Task: estimate the LDA result for rock salt BaTe (Fm-3m, cubic).
Answer: bulk modulus 35 GPa
Experiment gives BaTe (Fm-3m) a bulk modulus of 29.4 GPa (high-pressure x-ray diffraction).

Q: What does PBEsol give for cubic InRuSr$_{2}$O$_{6}$ (Fm-3m, cubic) (remark: not the ground state)?
A: The bulk modulus is 160 GPa.

Q: What does PBEsol give for VCo3Si4 (R3)?
A: The bulk modulus is 209 GPa.

Q: What does PET-MAD-S 1.6 (machine-learned potential) give for hexagonal CuPdSr$_{2}$As$_{2}$ (P-6m2, hexagonal)?
A: The bulk modulus is 64 GPa.

Task: estimate the MACE-MPA-0 (machine-learned potential) result for ScZrSnC (P63mc).
Answer: bulk modulus 120 GPa

Q: What does rigid-ion Morse (force field) give for Ba4Ge3O10 (I4/mmm)?
A: The bulk modulus is 146 GPa.

Q: What does rVV10 give for monoclinic AlInS$_{3}$ (C2/m, monoclinic)?
A: The bulk modulus is 32 GPa.

Task: estimate the PET-OMat-S (machine-learned potential) result for tetragonal Hg$_{3}$S$_{2}$Se (P-4m2, tetragonal).
Answer: bulk modulus 46 GPa

Task: estimate the PBEsol result for Rb2Mg2AsSb (P4mm).
Answer: bulk modulus 24 GPa

Q: What does PBEsol give for hexagonal PdBaO$_{3}$ (P6$_{3}$mc, hexagonal)?
A: The bulk modulus is 70 GPa.

Q: What does PET-MAD-S 1.6 (machine-learned potential) give for Ca3NSb (P63/mmc)?
A: The bulk modulus is 43 GPa.

Task: estimate the LDA result for cubic AlCa$_{3}$ (Pm-3m, cubic).
Answer: bulk modulus 27 GPa

Task: estimate the MACE-MPA-0 (machine-learned potential) result for triclinic Ga$_{3}$AlCdZnO$_{8}$ (P-1, triclinic).
Answer: bulk modulus 172 GPa

Q: What does PBEsol give for trigonal AlGa$_{2}$ScN$_{4}$ (P3m1, trigonal)?
A: The bulk modulus is 176 GPa.

Q: What does EAM (force field) give for tetragonal AuAgTi$_{4}$Zr$_{6}$ (I4/mmm, tetragonal)?
A: The bulk modulus is 109 GPa.

Q: What does SevenNet-0 (machine-learned potential) give for orthorhombic Sn$_{2}$CGe (Fmm2, orthorhombic)?
A: The bulk modulus is 31 GPa.

Task: estimate the SevenNet-l3i5 (machine-learned potential) result for monoclinic Ca$_{3}$Al$_{2}$GaSi$_{2}$NbO$_{14}$ (C2, monoclinic).
Answer: bulk modulus 99 GPa

Q: What does PBEsol give for tetragonal Au$_{2}$CuY (P4/mmm, tetragonal)?
A: The bulk modulus is 110 GPa.

Q: What does SevenNet-l3i5+D3(BJ) (machine-learned potential) give for orthorhombic ZrLiNO (Pmmn, orthorhombic) (remark: doubtful: the cell is unstable against strain in DFT)?
A: The bulk modulus is 127 GPa.

Task: estimate the PBEsol result for hexagonal HfTa$_{2}$B$_{6}$ (P6/mmm, hexagonal).
Answer: bulk modulus 300 GPa

Task: estimate the PET-MAD-S 1.6 (machine-learned potential) result for trigonal Zr$_{2}$ScN$_{3}$ (P-3m1, trigonal).
Answer: bulk modulus 210 GPa

Q: What does PBEsol give for TiPtSi (Pnma)?
A: The bulk modulus is 206 GPa.

Task: estimate the PBEsol result for monoclinic Sc$_{2}$Ba$_{2}$O$_{5}$ (C2/m, monoclinic).
Answer: bulk modulus 86 GPa

Q: What does PET-OMAD-S (machine-learned potential) give for cubic RhLaTe (F-43m, cubic)?
A: The bulk modulus is 100 GPa.

Q: What does SevenNet-l3i5+D3(BJ) (machine-learned potential) give for orthorhombic TaBa$_{2}$RbO$_{5}$ (Immm, orthorhombic)?
A: The bulk modulus is 83 GPa.

Task: estimate the PET-MAD-S 1.6 (machine-learned potential) result for Ra2LaBiO6 (C2/m).
Answer: bulk modulus 111 GPa

Task: estimate the PET-OMat-S (machine-learned potential) result for Pt2CuAl (I4/mmm).
Answer: bulk modulus 193 GPa

Task: estimate the PBEsol result for tetragonal GaLuAg$_{2}$Se$_{4}$ (I-4, tetragonal).
Answer: bulk modulus 56 GPa

Q: What does SevenNet-l3i5 (machine-learned potential) give for cubic Ir$_{6}$Y$_{2}$B (Fm-3m, cubic)?
A: The bulk modulus is 194 GPa.

Q: What does PBEsol give for tetragonal Al$_{4}$GaN$_{2}$P$_{3}$ (I-4m2, tetragonal)?
A: The bulk modulus is 114 GPa.

Q: What does r2SCAN give for YScS2 (P4/mmm)?
A: The bulk modulus is 101 GPa.

Q: What does r2SCAN give for cubic Pt$_{4}$YMg (F-43m, cubic)?
A: The bulk modulus is 178 GPa.